Computed values

r²SCAN predicts that cubic La3Rh4Sn4 [I-43m, no. 217] has a N(E_F) of 0.45 per eV per atom. r²SCAN gives orthorhombic MgRhSn2 [Cmcm, no. 63] a N(E_F) of 0.32 per eV per atom. r²SCAN predicts that Ir3ZnGa2 [P4/mmm] has a N(E_F) of 0.17 per eV per atom. r²SCAN predicts that Zr2MnOs3 [R-3m] has a N(E_F) of 0.68 per eV per atom.